DFT-r2SCAN run on RbK3Zn2Pb2 [Pm] finished: ΔEf = -0.21 eV atom⁻¹